Formula & Space group & System & Functional & Remark & Result \\
\hline
orthorhombic Si$_{2}$N$_{2}$O & Cmc2$_{1}$, No. 36 & $\mathrm{F_{O}}$-$\mathrm{H_{i}}$ pair, charge -1, spin 1/2, about Cs symmetry, nucleus: H with 2 Si at 1.76 to 1.77 Å, part of the defect, 1.76 Å from the atom with the most spin & DD-PBE0 on HSE06 geometries & this charge is never the stable one & ¹H Fermi contact coupling 266 MHz; ¹H anisotropic hyperfine constant b (A∥ = a + 2b) 3.12 MHz; spin-up minus spin-down electron count in the atom's Voronoi cell 0.194 electrons \\
a free-standing (101) film of 8 cation layers cut from polar orthorhombic (Pca21) ZrO2 & - & polar axis c, with 5 H2O taken up on each face per 37 Å² cell & r2SCAN on r2SCAN+rVV10 geometries & not checked against measurements; includes the effect of the field from its faces' net charge; it may have no barrier to the lower form; only metastable & slab energy in excess of the bulk crystal and free H$_{2}$O at 0 K, divided by the total area of both surfaces -0.541 J/m²; formation energy relative to monoclinic P21/c bulk and gas-phase H$_{2}$O at 0 K -106.5 meV per cation \\
3C-SiC & - & $\mathrm{Se_{C}}$ defect, q = +2, without phonon-carrier scattering & PBEsol (partly with r2SCAN force constants) + T-matrix and Boltzmann transport & the same calculation in r2SCAN missed its lab check on dopants that give free carriers; the defect's scattering is probably a little low; may not be converged in the phonon mesh & κ$_{L}$ at 300 K with 1 × 10¹⁷ defects/cm³ 479 W/m-K; κ$_{L}$ at 300 K with 1 × 10¹⁸ defects/cm³ 455 W/m-K; k$_{L}$ (300 K, defect conc. 1e19 cm⁻³) 358 W/m-K; phononic thermal conductivity at 300 K with 1 × 10²⁰ defects per cubic centimeter 191 W/m-K \\
Si(001)-(2×1)-H surface, one Sn atom located just below the surface reaction site & - & reaction H* + H* → H2(g) (recombinative desorption) at the two atoms of one dimer (Si-H and Si-H), periodic surface cell, 2.36 nm² & transition-state theory on RPBE//r2SCAN+rVV10 & r2SCAN+rVV10 missed its lab check on barriers & decadic logarithm of the kinetic constant for passing over the barrier, k in s⁻¹, at 400 °C -4.4; decadic logarithm of the kinetic constant for passing over the barrier, k in s⁻¹, at 600 °C -0.3; decadic logarithm of the kinetic constant for passing over the barrier, k in s⁻¹, at 800 °C 2.3; decadic logarithm of the kinetic constant for passing over the barrier, k in s⁻¹, at 1000 °C 4.1 \\
antipolar orthorhombic Pbca ZrO$_{2}$ with an yttrium cation fraction of 6.25% and a compensating oxygen-vacancy concentration of 1.56% of O sites & - & -1% biaxial strain relative to the polar phase's (001) plane, lowest-energy orientation for this phase, one Zr$_{30}$Y$_{2}$O$_{63}$ SQS cell & HSE06 on r2SCAN+rVV10 geometries & not checked against measurements & energy referenced to the polar Pca21 film -7.7 meV per formula unit \\
the reaction Ti(CH3)* + H* → Ti* + CH4* on Al-terminated γ-TiAl(110) & - & - & r2SCAN+rVV10//rev-vdW-DF2 & the same calculation in rev-vdW-DF2 missed its lab check; the energy of spin polarization is rev-vdW-DF2's; the saddle is only one stage's, and another may be higher; DFT didn't follow the whole path; the slab's lower magnetic state isn't used & E$_{a}$ relative to separately adsorbed reactants 0.93 eV \\
asymmetric ($\bar{1}$ $\bar{3}$ 5)/($\bar{2}$ 0 1) GB with 64° misorientation in MnP-type NiSi & - & - & r2SCAN & - & circumradius of the largest empty Delaunay sphere through the nuclei 2.14 angstrom \\
amorphous SiO$_{2}$ with 4.1 OH per 100 Å² of surface & - & reaction pyrrole → NC4H4* + H* (by N-H scission, opening one of the surface's Si-O bonds), 1.45 nm² supercell, gas pressure 10 Pa & transition-state theory on rev-vdW-DF2//r2SCAN+rVV10 & this method missed its lab check on sticking probabilities; one patch of a glass that a learned potential made; the adsorbed and transition states count from slightly different forms of the surface; the product can fall back, so it assumes a further step that takes 1 s; the slab has a lower form; with estimated vibrations & log10 of the net rate per site in s⁻¹ at 150 °C, ignoring competing reactions -15.1; log10 of the net rate per site in s⁻¹ at 250 °C, ignoring competing reactions -14.2; log10 of the net rate per site in s⁻¹ at 350 °C, ignoring competing reactions -14.1; log10 of the net rate per site in s⁻¹ at 450 °C, ignoring competing reactions -14.1 \\
gas-phase reaction CH3CH(CH3)CH3 → CH3CHCH3 + CH3 & - & - & CCSD(T)//PBE0-D3(BJ) & - & enthalpy change for the reaction at 298 K 366.7 kJ mol⁻¹ \\
Al(N(CH$_{3}$)$_{2}$)2 surface species on the Al-terminated (100) facet of RuAl & - & - & r2SCAN+rVV10//rev-vdW-DF2 & the same calculation in rev-vdW-DF2 missed its lab check & formation energy taking Al(s), CH$_{4}$(g), NH$_{3}$(g) and H$_{2}$(g) as the reference states 1.97 eV \\
amorphous HfO$_{2}$ with 6.7 OH per 100 Å² of surface & - & reaction [C4H9S]* + Hf(NMe2)4 → NMe2* + [C4H9S]Hf(NMe2)3 (Hf(NMe2)4 = tetrakis(dimethylamido)hafnium) at a full inhibitor layer of butanethiol (bound by BuSH + OH* → C4H9S* + H2O; 3.3 per nm²), less one molecule per cell,, 1.19 nm² supercell, gas pressure 10 Pa & transition-state theory on r2SCAN+rVV10 & not checked against measurements; from a constrained structure, not a true saddle; in the adsorbed product the ligand only bridges to the surface; one patch of a glass that a learned potential made; other bonds change too; the products lie above the transition state; the top may be a constrained point on the way into the layer; with estimated vibrations & log10 of the net rate per site in s⁻¹ at 150 °C, ignoring competing reactions -1.4; log10 of the net rate per site in s⁻¹ at 250 °C, ignoring competing reactions -1.0; log10 of the net rate per site in s⁻¹ at 350 °C, ignoring competing reactions -1.2 \\
NH$_{3}$(a) + O(a) → NH$_{2}$(a) + OH(a) on CsCl-type RuSi(110) (Ru/Si-terminated) & - & - & rev-vdW-DF2 & - & N-H bond length in the transition state (breaking bond) 1.41 angstrom; H-O separation at the saddle point for the nascent bond 1.14 angstrom; magnitude of the imaginary frequency at the transition state in the rigid-slab approximation 473 cm⁻¹; net QTAIM charge on the adsorbate in the transition state -1.46 e; zero-point vibrational energy correction to the forward reaction barrier -0.13 eV \\
gas-phase dissociative electron attachment e⁻ + GaMe(nBu) → Ga(nBu) + CH3⁻ & - & - & CCSD(T)//ωB97X-D3(BJ) & not checked against measurements & thermochemical threshold at 0 K 1.37 eV \\
beta-Si$_{3}$N$_{4}$ & - & $\mathrm{Pt_{i}}$ defect, charge -2, atom: Si with 4 N at 1.77 to 1.85 Å and 1 Pt at 2.47 Å, 2.5 Å from the defect & r2SCAN ΔSCF & such values missed their lab check; the frozen core may make Si's shifts 10 to 20% too large & E$_{B}$(Si 2p) − E$_{B}$(Si 2p, perfect crystal) -1.31 eV; initial-state contribution to the Si 2p core-level shift relative to the perfect crystal -0.93 eV; final-state relaxation contribution to the Si 2p BE shift from the perfect-lattice value -0.38 eV \\
gas-phase dissociative ionization e⁻ + GeH2(NMe3) → GeH2⁺ (as loosely held pieces) + NMe3 + 2 e⁻ & - & - & ωB97M-V//ωB97X-D3(BJ) & not checked against measurements & thermochemical threshold at 0 K 9.89 eV \\
amorphous Al2O3 with 7.2 OH per nm² & - & Si atom (in C3H9Si; bonded to 3 C, and to O of the surface) of reacted SiMe3Cl (split into C3H9Si (on O) and Cl (with no bond to the surface)), coverage 0.90 per nm² & r2SCAN on r2SCAN+rVV10 geometries & one small patch, and a learned potential made the glass; the surface is metastable, as it has a lower form; other products may be lower & atoms-in-molecules (AIM) charge on Si in the ground state 2.92 e; Bader charge of Si with the core hole (hole charge included) 2.23 e; Bader electrons gained by the adsorbate upon core-hole creation (overestimates the charge transfer) 0.21 \\
nitrogen-on-oxygen substitutional defect in amorphous indium-gallium-zinc oxide (In:Ga:Zn molar ratio of 1:1:2) & - & O site originally coordinated by Ga (1.83 Å) and three Zn (1.95, 1.97 and 2.05 Å) & HISS & a learned potential made the glass; not checked against measurements, and a related check on crystals missed; a single hole may be bound too weakly; one site in one model & correlation energy U including structural relaxation 0.47 eV \\
hydrogenated amorphous silicon nitride (SiN:H) with 20% H (modelled as Si44N62H26) & - & reaction Si-N + H2 → Si-H + H-N of one molecule with one Si-N bond, at one 1.71 Å bond picked as typical, with the attacked Si bonded to 4 N, and the leaving N to 3 Si at angles of 117° and 126° to the bond & r2SCAN+rVV10 & not checked against measurements; the glass is a bond-switching model & relative energy ΔE of the reactant complex (free gas + empty glass = 0) 0.09 eV \\
the gas-phase dissociative ionization e⁻ + Pt(CO)2(CNMe) → Pt(CO)(CNMe) + CO⁺ + 2 e⁻ & - & CNMe: methyl isocyanide & B2GP-PLYP-D3(BJ)//ωB97X-D3(BJ) & not checked against measurements & thermochemical threshold at 0 K 14.89 eV \\
clean W(110) & - & HfI4 adsorbed on a full inhibitor layer of acetylacetone (enol) (bound by Hacac → C5H7O2* + ½ H2; 2.7 per nm²), less one molecule per cell,, simulation cell cross-section 1.48 nm² & transition-state theory on optB88-vdW//r2SCAN+rVV10 & not checked against measurements; with estimated vibrations & k$_{B}$ T² d ln k$_{des}$/dT for molecular desorption at 250 °C 2.97 eV; log10 of the first-order rate constant for molecular desorption in s⁻¹ at 150 °C -16.5; log10 of the first-order rate constant for molecular desorption in s⁻¹ at 250 °C -9.8; log10 of the first-order rate constant for molecular desorption in s⁻¹ at 350 °C -5.2 \\
A-type La$_{2}$O$_{3}$ & - & $\mathrm{N_{O}}$-$\mathrm{v_{O}}$ pair, lowest formation energy configuration for each q & HSE06 & not checked against measurements & charge-state +1 relaxation volume, Fermi level pinned to the valence band edge 4.1 Å3; Ω$_{rel}$ for q = +1 with E$_{F}$ at the conduction-band minimum 4.9 Å3; slope of defect formation energy vs. (001) biaxial tensile strain, charge state +1, Fermi level at VBM 17 meV/%; lowest slope of formation energy vs. tensile strain among defect orientations, uniaxial stress along [100], charge +1, Fermi level at the valence band maximum -8 meV/%; max. dE_f/dε over orientations (uniaxial stress ∥ [100], tensile ε > 0, q = +1, E$_{F}$ = E$_{VBM}$) 8 meV/% \\
F at a subsurface interstitial site of Pt(111) & - & 2.1 F atoms/nm², lowest-energy site within 2.15 Å below the surface & rev-vdW-DF2 & metastable, as a structure with a displaced host atom lies lower & frozen-host frequency of the lowest-lying of the three vibrational modes of the fluorine atom 204 cm⁻¹; vibrational wavenumber of F in the frozen host (intermediate mode of three) 211 cm⁻¹; highest of the three F normal-mode frequencies in a rigid host 364 cm⁻¹ \\
gaseous AsH2(SH) & - & name: (sulfanyl)arsine & binary-encounter-Bethe (BEB) theory on Hartree-Fock orbitals with an ωB97M-V threshold & not checked against measurements & total ionization cross section at an incident electron energy of 10 eV 0.126 Å²; total ionization cross section at an incident electron energy of 12 eV 0.942 Å²; total ionization cross section at an incident electron energy of 15 eV 2.30 Å²; total ionization cross section at an incident electron energy of 20 eV 4.64 Å²; total ionization cross section at an incident electron energy of 30 eV 7.36 Å²; total ionization cross section at an incident electron energy of 50 eV 9.03 Å² \\
HfCp2Cl2 adsorbed on bare Cu(111) & - & coverage 1.14 per nm², intact & vdW-DF2 & the same calculation in r2SCAN+rVV10 missed its lab check & adsorbate binding energy E$_{b}$ (more negative = stronger binding) -0.64 eV \\
W(110)/a-Al$_{2}$O$_{3}$/W(110) & - & O atom (bonded to 4 Al at 1.87 to 2.05 Å; 3.7 Å into the amorphous Al2O3 from the electrode's outer plane) in a stack & LAK ΔSCF on r2SCAN geometries & atoms' shifts narrowly missed their lab check; one small model of the interface; the stack has a lower, rebuilt form; the shift's zero is unsure by a few tenths of an eV & ΔBE(O 1s) vs. the mean in amorphous Al$_{2}$O$_{3}$ at 3–5.5 Å from the metal 0.19 eV \\
amorphous InGaZnO$_{4}$ with 6.9×10¹⁴ OH/cm² & - & reaction O-AlMe2* + H2O → O-AlMe(OH)* + CH4 (co-reactant's ligand exchange; following O-H* + AlMe3 → O-AlMe2* + CH4; the grafted Al is bonded to one O and one OH of the surface), periodic surface cell, 1.16 nm² & ωB97M-V//r2SCAN+rVV10 & not checked against measurements; one patch of a glass that a learned potential made; other bonds change too & net reaction energy including product desorption, from separated reactants to separated products -0.73 eV; energy of the adsorbed products relative to the separated reactants, before desorption -0.90 eV; energy needed to release the adsorbed product into the gas phase 0.17 eV \\
clean (110)-oriented NiAl surface & - & surface Ni atom (bonded to 6 Al and 4 Ni, and to I of the adsorbate; 0.2 Å below the adsorbate-free surface's top heavy atom; one of 3 alike) beside reacted TiI4 (split into I3Ti (on Ni) and I (on Al and Ni)), θ = 1.08 nm⁻² & RPBE ΔSCF on r2SCAN+rVV10 geometries & its lab check passed, but had no case like this; other products may be lower & nickel 2p3/2 electron binding energy below the Fermi level after calibration against a single experimental peak 852.62 eV; XPS chemical shift of Ni 2p3/2 from the substrate component -0.25 eV \\
rhombohedral perovskite LaAlO$_{3}$ & - & $\mathrm{F_{i}}$ diffusion, path: the lowest for long-range travel, charge -1 & PBEsol & rough, as the host's stress is far from linear; a rival form or path lies close; depends on the cell's size; not checked against measurements & lowest principal component of the activation elastic dipole tensor, transition state minus the orientation average of the ground state (positive if the crystal expands) -17.1 eV; middle principal value of the elastic dipole difference between the transition state and the orientational average of the ground state, positive for expansion 8.4 eV; largest principal value of the saddle-point elastic dipole tensor relative to the orientationally averaged ground-state dipole tensor (positive for lattice expansion) 26.6 eV \\
α-AlF3(01-12) at its sixfold site & - & ligand transfer F* + Si(CH3)4 → CH3* + SiF(CH3)3, which hands CH3 to a top Al atom (originally bonded to 6 F), 1.92 nm² cell & ωB97M-V//r2SCAN+rVV10 & r2SCAN+rVV10 missed its lab check on barriers; a lower path may exist & activation barrier relative to the adsorbed state 2.32 eV; relative energy of the transition state, with the separated reactants as zero 1.43 eV; reverse reaction barrier with the products still adsorbed 1.30 eV \\
tetragonal (P42/nmc) Hf0.5Zr0.5O2 with Fe on 12.5% of the cation sites and compensating vacancies on 3.12% of the O sites & - & stress-free, one quasi-random Hf14Zr14Fe4O62 cell & HSE06 on r2SCAN+rVV10 geometries & not checked against measurements; the tetragonal cell is distorted, and is tetragonal only on average & ΔE$_{HOMO}$ relative to the polar Pca2_1 phase, aligned at the anions 0.06 eV; conduction-band offset relative to the polar Pca21 phase (anion-aligned) 0.06 eV \\
the reaction NiCp2(g) + 4 SiH2I2(g) → NiSi2(s) + 2 CpH(g) + 2 SiI4(g) + 3 H2(g) & - & - & ωB97M-V with measured sublimation enthalpies and rev-vdW-DF2's formation energy of the solid & this method missed its lab check & ΔH(298 K) of reaction -2.00 eV \\
B4 ZnO & - & $\mathrm{Cu_{Zn}}$-$\mathrm{Li_{Zn}}$ pair, lowest formation energy configuration for each q & HSE06 & not checked against measurements & lowest eigenvalue of the elastic dipole tensor in charge state 0 (positive for lattice expansion) -3.9 eV; P$_{2}$ (q = 0), elastic dipole tensor eigenvalue with P$_{1}$ ≤ P$_{2}$ ≤ P$_{3}$ (positive for expansion) -3.8 eV; largest eigenvalue of the defect force-dipole tensor at charge 0 (positive when the defect expands the lattice) -1.4 eV \\